DFT results

* bixbyite In2O3 (Ia-3), interstitial F next to interstitial F: r²SCAN (remark: F_i–F_i(0) can rearrange into a lower defect; F_i–F_i can rearrange into a lower defect) (0/−) CTL above the VBM 0.21 eV
* ordered AlSb₀.₂₅As₀.₇₅ (P4̄3m, No. 215), aluminum vacancy (Va_Al) diffusion, ion charge: 3, path: the easiest: r2SCAN+rVV10 on a learned potential's paths diffusion barrier 1.53 eV
* chalcopyrite BeGeN₂, germanium-on-nitrogen antisite defect (Ge_N): r2SCAN with HSE06 band edges PL band width W(300 K) for hole capture by the -1 state 0.56 eV
* (0001) Se8 Sr1 Zr4 surface (R3̄m, No. 166), outermost layer half a plane of Sr, subsurface 4 Se: r2SCAN+rVV10 Sr surface-atom displacement along the outward normal, referenced to the slab center -0.32 Å
* Ba1 N10 Si7 (Pc, No. 7), carbon replacing nitrogen (C_N), site 2a at 0.46 0.46 0.15: HSE06 (0/−) CTL above the VBM 1.94 eV, (0/−) CTL below the CBM 3.34 eV
* Ag1 Ba2 Sb1 (Fm3̄m, No. 225), selenium replacing antimony (Se_Sb): DD-RSH-CAM (+/0) CTL above the VBM 0.34 eV, (+/0) CTL below the CBM 0.00 eV
* B1 O8 P1 Pb4 (P2₁/c, No. 14), chlorine replacing oxygen (Cl_O), site 4e at 0.21 0.72 0.16: HSE06 (remark: further charges may be stable) (+/−) CTL above the VBM 2.89 eV, (+/−) CTL below the CBM 1.02 eV
* (110) Be1 H4 N1 O4 P1 surface (Pna2₁, No. 33), outermost layer half a plane of O, subsurface 2 H, from the bulk band edges: r²SCAN electron affinity 0.75 eV
* Se2 Zr1 (R3̄m, No. 166): HSE06 calculated band gap of the monolayer 1.19 eV
* Mg6SeS5 (C2/m), N on Se's site: r2SCAN with HSE06 band edges (remark: further charges may be stable) (0/−) CTL above the VBM 0.60 eV, (0/−) CTL below the CBM 2.94 eV
* SbO(AsO4) (P212121), Si on Sb's site: HSE06 (+/0) CTL above the VBM 1.18 eV, (+/0) CTL below the CBM 2.79 eV, (0/−) CTL above the VBM 1.63 eV, (0/−) CTL below the CBM 2.34 eV
* (0001) Cr1 S3 Sc1 surface (R3̄, No. 148), outermost layer Cr, subsurface 3 S: r²SCAN Cr surface-atom displacement along the outward normal, referenced to the slab center -2.46 Å
* ordered Hf₀.₅Zr₀.₅O₂ (Pc, No. 7), lanthanum-magnesium pair (La_Zr–Mg_Hf), an ordered alloy: HSE06 (remark: the host may rearrange around La_Zr–Mg_Hf(+1); the host may rearrange around Mg_Hf(+1); a lower state of Mg_Hf(+1) may be missing) complex binding energy ((La_Zr–Mg_Hf)• from La_Zr× + Mg_Hf•, energy released on pairing) 1.25 eV
* Na2BaMg(PO4)2 (P-3), (01-12) surface, ending in O over NaO: r²SCAN height of occupied surface states above the valence-band maximum (VBM) 0.78 eV, E_CBM − ESS (lowest unoccupied surface state) 0.80 eV, mean of the two principal surface stresses (tension positive) 0.9 N/m
* CuAu-type In₀.₅Ga₀.₅As, tellurium-zinc pair (Te_As–Zn_Ga), an ordered alloy: HSE06 total magnetic moment in charge state 0 0 μ_B
* Ni1 P1 V1 (Pnma, No. 62), dilute Mn solute: r²SCAN (remark: it replaces V; with a chemical potential of -1.41 eV for the replaced atom) E_sol relative to the pure solute element -0.81 eV
* Cu7Ag (Fm-3m), dilute Si solute: r²SCAN (remark: it replaces Ag; with a chemical potential of 0.0 eV for the replaced atom) E_sol relative to the pure solute element -0.77 eV
* Cd2TeSe (I-42d), Cd vacancy, in the growth that favours it most: r2SCAN+rVV10 with HSE06 band edges defect formation enthalpy with the Fermi energy at midgap 1.67 eV
* (112̄0) Ag3 Ca4 Sn1 surface (R3̄m, No. 166), outermost layer Ag3 Ca4 Sn1, subsurface Ag3 Ca4 Sn1: r²SCAN mean of the two principal surface stresses (tension positive) 0.7 N/m
* alpha-quartz SiO₂ (P3₂21, No. 154), arsenic-phosphorus pair (As_Si–P_Si): r²SCAN (remark: the host may rearrange around As_Si–P_Si(0)) (2+/0) CTL above the VBM 1.91 eV
* 1T-PtS₂, chlorine replacing sulfur (Cl_S): r2SCAN+rVV10 with HSE06 band edges zero-phonon line energy E_ZPL for capture of a hole by the defect with charge 0 0.77 eV, Franck–Condon shift for hole capture at charge 0 0.19 eV, mean energy of the phonons coupled to hole capture by a centre of charge 0 28 meV, lower limit of the Huang-Rhys parameter for hole capture at q = 0 6.6, crossing-point barrier for nonradiative multiphonon hole capture by the center in charge state 0 0.45 eV, photoluminescence peak energy for radiative recombination of a valence-band hole with the defect in charge state 0 0.58 eV
* rutile SnO₂, antimony-vacancy pair (Sb_Sn–Va_O): PBE0 complex binding energy ((Sb_Sn–Va_O)••• from Sb_Sn• + Va_O••, energy released on pairing) -1.02 eV, complex binding energy ((Sb_Sn–Va_O)• from Sb_Sn• + Va_O×, energy released on pairing) 0.65 eV
* (101) As2 Co1 U1 surface (P4/nmm, No. 129), outermost layer As, subsurface CoAs: r²SCAN γ_surf 1.22 J m⁻²
* (102) Cu1 La1 O1 Te1 surface (P4/nmm, No. 129), outermost layer CuO, subsurface Te, from the bulk band edges: HSE06 electron affinity 2.10 eV